| Crystal | Space group | System | Method | Remark | Result | experimental value |
|---|---|---|---|---|---|---|
| BaMg2 | P63/mmc | - | AM05 | - | density of states within about 0.4 eV of the Fermi energy 0.800 states/eV per atom | - |
| Al2NiRu(110) | P4/mmm | 4.2 Å thick film | PBEsol | - | vacuum work function 4.85 eV | - |
| Si2GeC | P-4m2 | - | PET-OMat-S (machine-learned potential) | - | compression modulus 114 GPa | - |
| CoSbS | P213 | - | PBEsol | - | effective mass of electrons 6.34 m₀ | - |
| KLaTi2O6 | Fm-3m | - | WC | - | compression modulus 197 GPa | - |
| Mn2MgTe3 | P-3m1 | Bi substituting for Mn (next to 1 Mg, 1 Mn and 6 Te), substituted fraction x = 1/12 | PET-OMat-S (machine-learned potential) | - | ΔE_sub 0.60 eV | - |
| WSTe | R3m | isolated sheet, 3 layers thick | r²SCAN | doubtful | vacuum work function 5.94 eV | - |
| Si(110) | - | 5.8-Å-thick slab passivated with hydrogen | HSE06 | - | theoretical Eg 2.22 eV | bulk Si (diamond structure, Fd-3m): band gap = 1.1 eV (0 K) |
| Nb3WTa2C3N3 | P31m | - | r2SCAN+rVV10 | - | density of states within about 0.4 eV of the Fermi energy 0.352 states/eV per atom | - |
| CdCl2-type CoCl2 | - | isolated sheet, 4 layers thick | LDA | - | net magnetic moment μ 1.00 Bohr magnetons per atom | - |
| NiTi3Si4 | Pm | - | PBEsol | - | V/N 13.7 Å^3/atom | - |
| PbSiO3 | Pm-3m | - | PBEsol | - | average nearest-neighbour interatomic distance 2.010 Å; a-axis length 3.712 Å; average distance d_avg from Si to the 6 nearest atoms 1.856 Å | - |